Calculated properties

| Crystal | Symmetry | System | Theory | Remark | Isotropic hyperfine parameter a for ¹¹B [MHz] | A_dip(¹¹B) (A∥ = A_iso + 2A_dip) [MHz] |
|---|---|---|---|---|---|---|
| boron nitride | F-43m | oxygen incorporated on the nitrogen sublattice adjacent to a boron-site vacancy, charge -1, spin 1/2, about Cs symmetry, nucleus: B with 4 N at 1.52 to 1.59 Å, 1.52 Å from the atom with the most spin, mean of 2 alike | r2SCAN on HSE06 geometries | in a test radical the isotropic part was over 25% off the all-electron value | -19.2 | 2.61 |